First-principles data

Compound; Symmetry; System; Method; Remark; Result
F on O's site in amorphous In-Ga-Zn oxide (In:Ga:Zn = 1:1:4); -; at an O site originally bonded to Ga at 1.82 Å, Zn at 1.90 Å, Zn at 1.94 Å; HISS; "a learned potential made the glass; not checked against measurements; one site in one model; one of its charges may have a lower form"; transition level below conduction band (+1/-1) -0.15 eV
oxygen vacancy (V_O) in amorphous indium titanium oxide with In:Ti = 5:1; -; averaged over sites; HSE; "a learned potential made the glass; not checked against measurements; the RPA puts such levels lower in energy; single trapped electrons weren't searched, and may be lower in hybrids; leaves out sites that trap nothing, so probably too deep for the whole film; some of its traps are shallow in r2SCAN, and may ionise in a larger cell"; "transition level below conduction band (+2/0) -0.41 eV; transition level below conduction band (+2/0, after any downhill hop at each charge) -0.51 eV; transition level below conduction band (+2/0, with both charges kept at one site) 0.04 eV"
H interstitial in amorphous In-Sn-Zn-O (In:Sn:Zn = 4:1:1); -; structure 4, 150 atoms per cell; HISS; "a learned potential made the glass; not checked against measurements"; "transition level below conduction band (+1/-1, between each charge's most stable site, counting only the hydride at -1) -0.94 eV; transition level below conduction band (+1/-1, between each charge's most stable site) -0.65 eV"
substitutional fluorine impurity (F_O) in an amorphous oxide of Ga and Zn in the atomic ratio 2:1; -; O site originally coordinated by two Ga at 1.83 and 1.84 Å and one Zn at 2.02 Å; HSE06 (relaxed in HSE06); "a learned potential made the glass; not checked against measurements; one site in one model"; transition level below conduction band (+1/-1) -0.55 eV
substitutional nitrogen impurity (N_O) in an amorphous oxide of Ga and Zn in the atomic ratio 5:1; -; at the oxygen site whose three bonds to gallium measured 1.84, 1.88 and 1.90 Å before defect formation; HSE06 (relaxed in HSE06); "a learned potential made the glass; not checked against measurements, and a related check on crystals missed; one site in one model"; "transition level below conduction band (+1/0) 1.98 eV; transition level below conduction band (0/-1) 1.43 eV; transition level above valence band (+1/-1) 1.70 eV; transition level above valence band (+1/0) 1.43 eV; transition level above valence band (0/-1) 1.97 eV"
rutile titanium dioxide; P4₂/mnm, No. 136; substitutional K on the Ti site; DD-RSH-CAM; -; transition level below conduction band (+1/-1) 3.19 eV
a-Ga₂O₃:O_i; -; site hosting a peroxide (O–O) dimer at q = 0, O neighbours Ga at 1.93 and 1.95 Å, partner O neighbours Ga at 1.93 Å; r²SCAN; "a learned potential made the glass; not checked against measurements, and a related check on crystals missed; the RPA puts such levels lower in energy; one site in one model; includes a lasting rearrangement of the glass"; transition level below conduction band (0/-2) 1.35 eV
O vacancy capturing one H in amorphous In-Hf-O (In:Hf = 5:1); -; averaged over sites; HISS; "a learned potential made the glass; not checked against measurements; leaves out sites that trap nothing, so probably too deep for the whole film; some of its traps are shallow in r2SCAN, and may ionise in a larger cell"; "transition level below conduction band (+1/-1) -0.35 eV; transition level below conduction band (+1/-1, after any downhill hop at each charge) -0.44 eV"
oxygen vacancy (V_O) in amorphous indium scandium oxide with In:Sc = 5:1; -; averaged over sites; DD-PBE0; "a learned potential made the glass; not checked against measurements; leaves out sites that trap nothing; at some sites another trap is over 1 eV lower"; "transition level below conduction band (+2/0) -0.12 eV; transition level below conduction band (+2/0, after any downhill hop at each charge) -0.27 eV; transition level below conduction band (+2/0, with both charges kept at one site) 0.17 eV"
interstitial hydrogen in amorphous indium silicon oxide (In:Si = 14:1); -; structure 3, 152 atoms per cell; DD-PBE0; "a learned potential made the glass; not checked against measurements"; "transition level below conduction band (+1/-1, between each charge's most stable site, counting only the hydride at -1) -0.79 eV; transition level below conduction band (+1/-1, between each charge's most stable site) -0.63 eV"
interstitial hydrogen in amorphous indium tungsten oxide (In:W = 14:1); -; structure 2, 156 atoms per cell; HSE06 (relaxed in HSE06); "a learned potential made the glass; not checked against measurements; the RPA puts such levels lower in energy"; "transition level below conduction band (+1/-1, between each charge's most stable site, counting only the hydride at -1) -0.83 eV; transition level below conduction band (+1/-1, between each charge's most stable site) -0.58 eV"
interstitial H in amorphous In-Sn oxide (In:Sn = 5:1); -; mean over samples; DD-PBE0; "a learned potential made the glass; not checked against measurements; some of its traps are shallow in r2SCAN, and may ionise in a larger cell"; transition level below conduction band (+1/-1, between each charge's most stable site) -0.83 eV